{"formula": "C12H12ClNO5", "sg": "P2_1, monoclinic", "xc": "r2SCAN+rVV10", "mean Bader atomic volume of carbon [Å^3]": 8.6, "mean Bader atomic volume of hydrogen [Å^3]": 5.7, "mean Bader atomic volume of oxygen [Å^3]": 15.9, "mean Bader atomic volume of nitrogen [Å^3]": 13.8, "mean Bader atomic volume of chlorine [Å^3]": 30.9}